DFT results

Calculations on the reaction O-H* + Ni(dmap)2 → O-Ni(dmap)* + Hdmap (Ni(dmap)2 = bis(1-dimethylamino-2-propoxo)nickel) at a full inhibitor layer of (dimethylamino)trimethylsilane (bound by SiMe3(NMe2) + H* → SiC3H9* + C2H7N; 2.8 per nm²), less one molecule per cell, on amorphous SiO2 with 4.1 OH per nm² (1.45 nm² cell, gas at 10 Pa) with transition-state theory on optB88-vdW//r²SCAN+rVV10 (remark: not checked against measurements; its electronic state is in doubt; no saddle was found; one patch of a glass that a learned potential made; the products lie above the transition state; the slab has a lower form; with estimated vibrations) yield a log10 of the reaction probability at 250 °C of -4.0.
With transition-state theory on rev-vdW-DF2//r²SCAN+rVV10, we obtain for the reaction Ru(tmm)(CO)3 → Ru(tmm)(CO)2* + CO* (Ru(tmm)(CO)3 = tricarbonyl(trimethylenemethane)ruthenium) at a full inhibitor layer of butanoic acid (bound by nPrCOOH → C4H7O2* + ½ H2; 5.6 per nm²), less one molecule per cell, on clean TiN (100) facet (10 Pa gas pressure, 1.78 nm² cell) (remark: not checked against measurements; a higher saddle may lie on the way; from a constrained structure, not a true saddle; with estimated vibrations) a log10 of the reaction probability at 250 °C of -30.7.